Simulation summary

Within optB88-vdW on rev-vdW-DF2 geometries, an ordered monolayer of the carboxylic acid C5H10O2 (R-COOH → RCOO* + ½ H2, R = butyl) on clean Mo(110) (packing density 3.58 molecules/nm², 1 per supercell) (remark: this kind of calculation missed its lab check; such changes were mostly too negative; noisy by about 0.05 eV; a carboxylate has bent over, and binds through its carbon too) is found to have a work function shift ΔΦ on coating of -0.88 eV.